| compound | space group | method | CO bond length after adsorption [Å] |
|---|---|---|---|
| YGaF6(01-12) | R-3, #148 | r2SCAN meta-GGA | 1.118 |
| AlF3(100) | Pm-3m, #221 | r2SCAN meta-GGA | 1.117 |
| Al4RhF15(11-20) | R32, #155 | r2SCAN meta-GGA | 1.127 |